Computed values

Ba2LaOsO6 in C2/m by r²SCAN → magnitude of ms(Os) with SOC 1.32 μ_B
Rb4TlNi3F12 in Im-3m by r2SCAN+U → magnitude of ms(Tl) with SOC 0.19 μ_B, magnitude of ms(Ni) with SOC 1.69 μ_B
Pt2Rb3O6 in R-3, no. 148 by r²SCAN → magnitude of ms(Pt) with SOC 0.00 μ_B, total spin magnetic moment with spin-orbit coupling 0.00 μB per formula unit
Al4HfSc3 in Pmma, no. 51 by r²SCAN → magnitude of ms(Hf) with SOC 0.28 μ_B
BiCu2F8 in I422 by r²SCAN → magnitude of ms(Cu) with SOC 0.44 μ_B, total spin magnetic moment with spin-orbit coupling 1.00 μB per formula unit
NpLaN2Te in Cmcm, no. 63 by r²SCAN → magnitude of ms(Np) with SOC 1.80 μ_B, magnitude of ms(N) with SOC 0.14 μ_B, total spin magnetic moment with spin-orbit coupling 1.90 μB per formula unit
NpRb3F8 in I4/mmm, no. 139 by r2SCAN+U → magnitude of ms(Np) with SOC 1.69 μ_B, total spin magnetic moment with spin-orbit coupling 1.88 μB per formula unit
Ni2Rh3Ir in P4/mmm by r²SCAN → magnitude of ms(Ni) with SOC 0.98 μ_B
Na6MnTe4 in P63mc by r2SCAN+rVV10 → magnitude of ms(Mn) with SOC 4.32 μ_B
PtCo3 in Imm2, no. 44 by r²SCAN → magnitude of ms(Co) with SOC 2.02 μ_B, magnitude of ms(Pt) with SOC 0.42 μ_B, total spin magnetic moment with spin-orbit coupling 6.03 μB per formula unit
K3YbB2O6 in Pnnm, no. 58 by r²SCAN → magnitude of ms(Yb) with SOC 0.85 μ_B, total spin magnetic moment with spin-orbit coupling 0.91 μB per formula unit
NpPdSrS3 in P2_1/m, no. 11 by r²SCAN → magnitude of ms(Np) with SOC 3.12 μ_B, total spin magnetic moment with spin-orbit coupling 3.31 μB per formula unit
CuCmO2 in R-3m, no. 166 by r²SCAN → abs(ms) on Cm (SOC) 6.22 μ_B
AuMn4GeC2 in P-6m2, no. 187 by r²SCAN → magnitude of ms(C) with SOC 0.27 μ_B
PtCoZr4 in I422, no. 97 by r²SCAN → magnitude of ms(Co) with SOC 0.90 μ_B
UCeSbN2 in I4mm, no. 107 by r²SCAN → magnitude of ms(Ce) with SOC 0.16 μ_B, magnitude of ms(U) with SOC 0.88 μ_B
PtMnSe4 in C2/m, no. 12 by r2SCAN+rVV10 → magnitude of ms(Mn) with SOC 3.30 μ_B
NaTl2MnBr6 in P-1 by r2SCAN+U+rVV10 → magnitude of ms(Mn) with SOC 4.00 μ_B, total spin magnetic moment with spin-orbit coupling 4.01 μB per formula unit
PuPbLi2Se4 in P2/m, no. 10 by r²SCAN → magnitude of ms(Pu) with SOC 4.09 μ_B
Pt9NiMg2 in P4/mmm, no. 123 by r²SCAN → magnitude of ms(Ni) with SOC 0.94 μ_B
Ba2AmWO6 in C2/m by r2SCAN+U → magnitude of ms(Am) with SOC 5.11 μ_B, magnitude of ms(W) with SOC 0.43 μ_B
MnPd14Au in P4/mmm by r²SCAN → magnitude of ms(Mn) with SOC 4.24 μ_B, total spin magnetic moment with spin-orbit coupling 8.36 μB per formula unit
Ga4Pt3CoY2 in P-4m2, no. 115 by r²SCAN → magnitude of ms(Co) with SOC 1.29 μ_B
CuInCrTe3 in P21/m by r2SCAN+rVV10 → magnitude of ms(Cr) with SOC 3.23 μ_B